With r²SCAN+rVV10//PBE0-D3(BJ), we obtain for the gas-phase reaction Al(CH3CH(CH2)CH3)Cl2 → AlHCl2 + CH3C(CH2)CH3 (remark: the same calculation in ωB97M-V missed its lab check) a ΔH$_{rxn}$ at 298 K of 116.9 kJ mol⁻¹.